Simulation summary

1. face-centered cubic nickel: DFT-LDA average DOS within approximately ±0.4 eV of the Fermi level 1.593 states/eV per atom, spin polarization ratio near the Fermi energy -59.93 %, largest on-site spin moment 0.619 μ_B [measured: ordered moment 0.6 μB (fcc, for Ni, 0 K, neutron diffraction)]
2. Ta5VPt2 (space group P-4m2), Ni substituting for Pt, 1 in 8: r²SCAN average DOS within approximately ±0.4 eV of the Fermi level 0.840 states/eV per atom, spin polarization ratio near the Fermi energy 13.38 %, net μ_spin per cell 4.662 μ_B, largest on-site spin moment 1.179 μ_B